Formula & Space group & Case & Theory & Remark & Result \\
\hline
Rb$_2$CaF$_4$ & I4/mmm, tetragonal & - & HSE & - & enthalpy of formation -3.3 eV/atom \\
Cs$_2$AgTaSe$_4$ & Fddd, orthorhombic & - & r²SCAN & - & enthalpy of formation -1.2 eV/atom \\
PbSb2O6-type CaSb2O6 & P-31m & - & HSE06@PBE & - & theoretical direct band gap 4.855 eV \\
MnFe$_2$In$_3$ & Cmmm, orthorhombic & - & MACE-MPA-0 (machine-learned potential) & - & bulk modulus B$_0$ 80 GPa \\
CaYSn$_2$ & P4/mmm, tetragonal & - & LDA & - & density of electronic states g(E) within roughly 0.2 eV on either side of the Fermi level 0.648 states/eV per atom; mean Fermi speed 5.936 10⁵ m/s \\
In$_5$AsP$_2$SO$_2$ & Pmm2, orthorhombic & - & r²SCAN & - & theoretical VBM–CBM gap 0.0 eV \\
Na$_2$Au$_2$Ba$_2$Te$_3$Se & P1, triclinic & - & GGA-PBEsol & doubtful & hole effective mass (harmonic mean over directions) 0.806 m_e \\
AuBO$_2$ & Cc, monoclinic & - & MACE-MPA-0 (machine-learned potential) & - & enthalpy of formation -1.5 eV/atom \\
TaGe & Cmmm, orthorhombic & - & r²SCAN & - & density 11.58 g/cm3; average nearest-neighbor distance 2.707 angstrom; a-axis length 4.640 angstrom; b-axis length 11.27 angstrom; lattice parameter c 2.782 angstrom; average distance from the Ta site to its 4 nearest neighbors 2.707 angstrom \\
ZnAl$_2$Se$_4$ & I$\bar{4}$2m, tetragonal & -2% biaxial strain in the (110) plane & HSE & - & strain component in the direction normal to (110) 0.788 % \\
ordered CdS$_{0.25}$Se$_{0.75}$ & P3m1, trigonal & - & HSE & - & theoretical direct band gap 1.630 eV \\
SnPb$_5$Te$_6$ & P$\bar{3}$1m, trigonal & - & LAK & - & enthalpy of formation -0.4 eV/atom \\
ScRuSi & P-62m & - & GGA-PBEsol & - & enthalpy of formation -1.0 eV/atom \\
Nb$_3$N$_2$ & R$\bar{3}$c, rhombohedral & - & GGA-PBEsol & - & lowest zone-center optical phonon frequency (negative if imaginary) 170.8 cm-1; e-ph resistivity at 300 K (I ∥ ab) 42.13 μΩ·cm; ρ$_{ph}$(300 K) along c 37.69 μΩ·cm; EPC constant λ 0.634; electron MFP at 300 K 3.264 nm \\
SrPb2O2Br2 & C2/m & - & r²SCAN+rVV10 & - & density 6.503 g/cm3; average nearest-neighbor distance 2.499 angstrom; a-axis length 13.41 angstrom; b-axis length 3.964 angstrom; lattice parameter c 8.378 angstrom; angle β between the conventional lattice vectors a and c 127.3 degrees \\
Cd$_2$Ge$_2$P$_3$As & C2, monoclinic & - & HISS & - & V/N 23 A^3/atom \\
Mg$_2$PtAuGa & C2/c, monoclinic & - & PET-OMat-S (machine-learned potential) & - & Voigt–Reuss–Hill shear modulus 33.01 GPa; Hill-averaged Young's modulus 87.84 GPa; maximum phonon frequency at Γ (simulation cell) 275.4 cm-1; ΔE$_{mix}$ vs. Immm Mg$_2$Pt$_2$Ga and Immm Mg$_2$Au$_2$Ga 1.571 meV per atom; Hill-averaged Poisson ratio 0.331; polycrystalline longitudinal sound velocity 3.783 km s⁻¹ \\
HRhO2 & Pmn21 & - & HSE06+D3(BJ) & - & theoretical VBM–CBM gap 2.6 eV \\
Ti$_2$ZrVGe$_2$ & P$\bar{4}$m2, tetragonal & -1.5% biaxial strain in the (001) plane & HSE & - & lowest zone-center optical phonon frequency (negative if imaginary) 119.5 cm-1 \\
Be3Zn3S5Se & P3m1 & - & r²SCAN+D3(BJ) & - & mean clamped-ion dielectric constant 5.322; static refractive index n(0) averaged over directions 2.307; birefringence n$_∥$ − n$_⊥$ relative to the optic axis 0.031 \\
TiCu$_4$Al & F$\bar{4}$3m, cubic & - & PET-MAD-S 1.6 (machine-learned potential) & - & Voigt–Reuss–Hill shear modulus 60.81 GPa; Hill-averaged Young's modulus 160.2 GPa; elastic stiffness coefficient c$_{11}$ 202.0 GPa; elastic stiffness coefficient c$_{12}$ 118.2 GPa; elastic stiffness coefficient c$_{44}$ 78.02 GPa; Hill-averaged Poisson ratio 0.317 \\
AlPS$_4$ & I$\bar{4}$, tetragonal & -1% biaxial strain in the (001) plane & M11 & - & theoretical VBM–CBM gap 8.3 eV \\
SrZrO$_2$S & P4mm, tetragonal & - & HSE & doubtful: it includes the strain energy of another functional's geometry & enthalpy of formation -3.0 eV/atom \\
Na$_2$AgAuSe$_2$ & P$\bar{6}$m2, hexagonal & - & LDA & without LO-TO splitting & highest phonon wavenumber at q = 0 (without LO–TO splitting) 200 cm-1 \\